Simulation summary

When the (10-1) surface of NaAuO2 (C2/m) is calculated with r²SCAN, the surface energy is 0.31 J m-2.

We ran HSE06 on BaS2O6 (Pa-3) and found that its computed band gap E_g is 7.74 eV.